LaPdGe2Si [I4mm] was studied in rev-vdW-DF2, where its formation enthalpy equals -0.65 eV per atom.
triclinic CuAg3Ge2Se2Te4 [No. 1] was studied in PBEsol, where its formation enthalpy equals -0.05 eV per atom.
Within rVV10, In2Ga2S3Se [R3m] is found to have a formation enthalpy of -0.62 eV per atom.
tetragonal TiRh4Zn2Ge [No. 123] was studied in PBEsol, where its formation enthalpy equals -0.68 eV per atom.
CaMg3C8 [Immm] was studied in AM05 (remark: doubtful: it includes the strain energy of another functional's geometry), where its formation enthalpy equals 0.45 eV per atom.
Within r²SCAN, Ti2V2Pt [I4/mmm] is found to have a formation enthalpy of -0.48 eV per atom.
rhombohedral Ta2WAl3 [No. 166] was studied in r²SCAN, where its formation enthalpy equals -0.22 eV per atom.
rhombohedral ScInC [No. 166] was studied in r²SCAN, where its formation enthalpy equals 0.01 eV per atom.
Within PET-MAD-S 1.6+D3(BJ) (machine-learned potential), triclinic BiSe2S3F [No. 1] is found to have a formation enthalpy of -0.49 eV per atom.
Within SevenNet-l3i5 (machine-learned potential), cubic RuPtAgAl [No. 216] is found to have a formation enthalpy of -0.18 eV per atom.
Within r²SCAN, orthorhombic Rb2PdTeSe [No. 44] is found to have a formation enthalpy of -0.99 eV per atom.
cubic KTlZn2F6 [No. 225] was studied in PBEsol, where its formation enthalpy equals -2.32 eV per atom.